Calculated properties

Task: estimate the DFT (r2SCAN) result for the recoil ejection of RuCl from the surface of initially bare Ru(0001), then modified (added Cl: 5.3 per nm²) (kick along the outward normal to the group fragment of 1 Ru and 1 Cl as a whole with ligands that it shared with its neighbours, which has 9 Ru-Ru and 2 Cl-Ru bonds to the surface and whose Ru lies 1.96 Å below the highest atom, 0.76 nm² cell at 0 K) (remark: this method missed its lab check on differences between elements' cohesive energies).
Answer: frozen-atom removal energy (to take neutral fragment of 1 Ru and 1 Cl far away with every atom frozen) 8.47 eV

Q: What does r2SCAN+rVV10 give for a loss peak (mostly the O-H stretch of hydrogen-bonded OH bonded to two Zr) in the infrared difference spectrum (after less before, reacting groups only, field normal to the surface, 20 cm-1 line width) of the step O-H* + SiMe3(NMe2) → O-SiMe3* + HNMe2 on hydroxylated m-ZrO2(001) with 7.5 bridging OH/nm² (supercell cross-section 1.1 nm²) (remark: such values missed their lab check in r2SCAN+rVV10; the product may have lower forms)?
A: The harmonic frequency is 3542 cm-1.

Q: What does DFT (r2SCAN) give for hafnium diboride in P6/mmm, hexagonal (AlB2-type crystal, [-12-10] shear loading on (10-10), cell otherwise free to relax)?
A: The ε_⊥ (normal to the slip plane) at shear strain γ = 19.9% is 2.3 %, the ε_⊥ (normal to the slip plane) at shear strain γ = 21% is 2.5 %, the ε_⊥ (normal to the slip plane) at shear strain γ = 21.9% is 2.7 %, the ε_⊥ (normal to the slip plane) at shear strain γ = 22.8% is 3.0 % and the ε_⊥ (normal to the slip plane) at shear strain γ = 24.5% is 3.5 %.

Task: estimate the r2SCAN ΔSCF on r2SCAN+rVV10 geometries result for an Al atom (in CH3Al; bonded to C, and to 3 N of the surface) of reacted AlMe3 (split into CH3Al (on N) and 2 × CH3 (on Si)) on beta-Si3N4 (10-10) (clean surface) (at a coverage of 0.76/nm²) (remark: not checked against measurements; other products may be lower).
Answer: ΔBE(Al 2p3/2) vs. Al bonded to 3 C in AlMe3(g) 0.27 eV, ΔE_IS(Al 2p3/2) relative to Al bonded to 3 C in gaseous AlMe3 1.76 eV and ΔBE_FS of Al 2p3/2 relative to Al bonded to 3 C in gaseous TMA -1.49 eV

Task: estimate the RPBE result for GB diffusion of Ir in the Σ5 (210)[001] symmetric tilt GB of fcc Rh (remark: the same calculation in r2SCAN missed its lab check; may depend on the cell's width).
Answer: E_m of the substitutional Ir–Rh vacancy pair along [001] 1.20 eV

Task: estimate the DD-r2SCAN result for Zn on Al's site next to a vacancy of N in wurtzite AlN in P63mc (net spin 0 μB at charge 0 and 1 μB at charge -1) (remark: such values missed their lab check).
Answer: vertical emission energy for radiative electron capture at charge state 0 0.37 eV, optical ionization energy (vertical) for electron detrapping from charge -1 2.20 eV, vertical photoluminescence energy for hole capture at charge -1 4.45 eV and E_abs for hole photoemission to the valence band from q = 0 (vertical) 6.28 eV

Q: What does RPBE give for O at a vacancy of Ru near Ru on Al's site in Ru2Al3 in I4/mmm (replacing one 2a Al atom) (remark: not checked against measurements)?
A: The ΔE_f relative to interstitial O adjacent to a vacancy of Al at the Wyckoff 2a site is -1.37 eV.

Task: estimate the DFT (PBEsol) result for palladium monosilicide in Pnma, orthorhombic (isostructural with MnP, axes chosen so that b < a < c, pulled parallel to [010], only the axial stress nonzero) (remark: past the first instability in r2SCAN).
Answer: tensile Cauchy stress σ at a strain of 15% 12.8 GPa, tensile Cauchy stress σ at a strain of 17.5% 13.3 GPa and tensile Cauchy stress σ at a strain of 20% 12.9 GPa